First-principles data

Q: What does MS-PBEl give for AgLaPt in P4/nmm (remark: doubtful: it includes the strain energy of another functional's geometry)?
A: The formation energy per atom is -0.8 eV atom⁻¹.

Q: What does DFT (PBEsol) give for MgV2S6 in C2/m (+3% biaxial strain in the (001) plane)?
A: The calculated direct band gap is 0.729 eV.